Simulation summary

Sr10Bi3Sb3 (space group P-62m) was studied in r2SCAN+rVV10, where its electrons outside the atoms per formula unit equals 0.62. Pd3Au4Bi (space group I4/mmm, tetragonal) was studied in r²SCAN, where its interband ε2 (3 eV) equals 11 and its interband ε2 (5 eV) equals 6.0. Within r2SCAN+rVV10, AgBiSnS4 (space group Imma, orthorhombic) is found to have an elastic constant (C44) of 22.3 GPa, an elastic constant (C55) of 27.8 GPa and an elastic constant (C66) of 8.9 GPa. Within r²SCAN, MoRu (space group C2/m, monoclinic) is found to have a nearest neighbours (Mo–Mo) of 2.58 Å and a nearest neighbours (Ru–Ru) of 2.66 Å. Within r²SCAN, Ca3F7 (space group C2/m, monoclinic) is found to have a volume of 12.7 Å³ per atom. Within r2SCAN+rVV10, LaSn2Sb2 (space group Cmcm) is found to have a resistivity times mean free path along worst axis of 125 ×10⁻¹⁶ Ω m². Within r2SCAN+U+rVV10, NaLiFeI5 (space group C2/c, monoclinic) is found to have a mean Bader basin volume (Na) of 12.1 Å³, a mean Bader basin volume (Li) of 4.3 Å³, a mean Bader basin volume (Fe) of 14.2 Å³ and a mean Bader basin volume (I) of 52.5 Å³. Na2Pd(SeO3)2 (space group C2/m, monoclinic) was studied in r²SCAN, where its hole mass (along b) equals 3.4 m_e.